formula; symmetry; system; method; result
C10H6Te2; P-1; (001) biaxial strain, ε = -3.6%; HSE06+D3; longest distance from H to its first shell of neighbours 1.083 Å
C20H16Br2; P-1; -; HSE06+D3; longest distance from H to its first shell of neighbours 1.085 Å
C4H10N2S4; P21/c; external pressure of 2 GPa; r²SCAN+D3(BJ); "longest distance from H to its first shell of neighbours 1.086 Å; change in volume -10.27 %"
C34H30N4S2; P-1; external pressure of 2 GPa; r²SCAN+D3(BJ); "longest distance from H to its first shell of neighbours 1.095 Å; change in volume -11.24 %"
C8H26Al2N4; P-1; -; HSE06+D3; longest distance from H to its first shell of neighbours 1.589 Å
C10H4N2S2; P-1; -; r²SCAN+D3(BJ); longest distance from H to its first shell of neighbours 1.082 Å
C16H11BrO; P21/c; -; HSE06+D3; longest distance from H to its first shell of neighbours 1.095 Å
C22H18B2; P21/c; at 4 GPa; HSE06+D3; "longest distance from H to its first shell of neighbours 1.093 Å; change in volume -17.21 %"
C31H16Br2N9; P-1; external pressure of 1.5 GPa; r²SCAN+D3(BJ); "longest distance from H to its first shell of neighbours 1.088 Å; change in volume -9.068 %"
C12H12Br2Cl2CuN2; P-1; -; HSE06+D3; longest distance from H to its first shell of neighbours 1.093 Å
C18H10Cl2; P-1; external pressure of 4 GPa; r²SCAN+D3(BJ); "longest distance from H to its first shell of neighbours 1.080 Å; change in volume -14.99 %"
C10H7N3; P-1; (010) biaxial strain, ε = +2.4%; r²SCAN+D3(BJ); "longest distance from H to its first shell of neighbours 1.084 Å; strain normal to the (010) plane -2.067 %"